Simulation summary

| Compound | Symmetry | Functional | Remark | one-third of the trace of the high-frequency dielectric tensor | n_avg (long-wavelength limit, mean over directions) |
|---|---|---|---|---|---|
| K2MgGeSe2S2 | C2, no. 5 | DFT (r2SCAN) | - | 4.322 | 2.079 |
| InAl4Sb4P | Cm, no. 8 | DFT (r2SCAN) | doubtful | 10.58 | 3.253 |